DFT results

(1,3-cyclohexadiene)(p-cymene)ruthenium adsorbed on a full inhibitor layer of acetylacetone (enol) (bound by Hacac → C5H7O2* + ½ H2; 3.4 per nm²) on clean TiN(100) (1.78 nm² cell, gas at 10 Pa) was studied in transition-state theory on r2SCAN+rVV10 (remark: not checked against measurements; its electronic state is in doubt; with estimated vibrations), where its log10(equilibrium coverage) of the molecularly adsorbed species at 250 °C, as a fraction of sites and with reactions neglected equals -8.7. HfCl4 adsorbed on a full inhibitor layer of butanethiol (bound by BuSH → C4H9S* + ½ H2; 5.7 per nm²) on Ru(0001), with a quarter layer of O in hcp hollows (2×2) (1.76 nm² cell, gas at 10 Pa) was studied in transition-state theory on optB88-vdW//r2SCAN+rVV10 (remark: not checked against measurements; with estimated vibrations), where its log10(equilibrium coverage) of the molecularly adsorbed species at 250 °C, as a fraction of sites and with reactions neglected equals -9.1. MoCl5 adsorbed on a full inhibitor layer of acetylacetone (enol) (bound by Hacac + OH* → C5H7O2* + H2O; 3.3 per nm²) on a-HfO2 with a surface OH coverage of 6.7 per nm² (1.19 nm² cell, gas at 10 Pa) was studied in transition-state theory on HSE06-D3(BJ)//r2SCAN+rVV10 (remark: not checked against measurements; an electron may have moved between the precursor and the surface; its electronic state is in doubt; one patch of a glass that a learned potential made; the adsorbed precursor is ionized, so this holds only at about one per cell; with estimated vibrations), where its log10(equilibrium coverage) of the molecularly adsorbed species at 400 °C, as a fraction of sites and with reactions neglected equals -6.8. MoCl5 adsorbed on a full inhibitor layer of butylsilane (bound by SiH3(nBu) → SiC4H11* + ½ H2; 4.7 per nm²), less one molecule per cell, on bare tungsten(110) (1.48 nm² cell, gas at 10 Pa) was studied in transition-state theory on r2SCAN+rVV10 (remark: not checked against measurements; the adsorbed precursor is ionized, so this holds only at about one per cell; the reference layer relaxed to a lower form; with estimated vibrations), where its log10(equilibrium coverage) of the molecularly adsorbed species at 400 °C, as a fraction of sites and with reactions neglected equals 0.0. Within transition-state theory on rev-vdW-DF2//r2SCAN+rVV10, MoCl5 adsorbed on a full inhibitor layer of (dimethylamino)dimethyl(octyl)silane (bound by SiMe2(nOct)(NMe2) + H* → SiC10H23* + C2H7N; 2.8 per nm²) on amorphous SiO2 with 4.1 OH per nm² (1.45 nm² cell, gas at 10 Pa) (remark: not checked against measurements; one patch of a glass that a learned potential made; the slab has a lower form; with estimated vibrations) is found to have a log10(equilibrium coverage) of the molecularly adsorbed species at 400 °C, as a fraction of sites and with reactions neglected of -7.6. Tetrakis(dimethylamido)hafnium adsorbed on a full inhibitor layer of octylphosphonic acid (bound by OctPO3H2 → PC8H18O3* + ½ H2; 5.4 per nm²), less one molecule per cell, on bare Cu(111) (1.48 nm² cell, gas at 10 Pa) was studied in transition-state theory on r2SCAN+rVV10 (remark: not checked against measurements; the reference layer relaxed to a lower form; with estimated vibrations), where its log10(equilibrium coverage) of the molecularly adsorbed species at 250 °C, as a fraction of sites and with reactions neglected equals -11.0.